Calculated properties

the aqueous conversion of [Zr(HPO4)2(OH)(H2O)2]⁻ (pentagonal bipyramidal, singlet, ligand bound by 4 phosphoryl O, protonated at phosphoryl O ×2) to [Zr(HPO4)(H2PO4)(OH)2(H2O)]⁻ (octahedral, singlet, ligand bound by 3 phosphoryl O, protonated at phosphoryl O ×3), balanced by liquid water; ligand, in any protonation state: phosphate | ωB97M-V/SMD//B3LYP-D4 with no outer waters (remark: not checked against measurements) | standard Gibbs energy change at 25 °C: 5.0 kJ/mol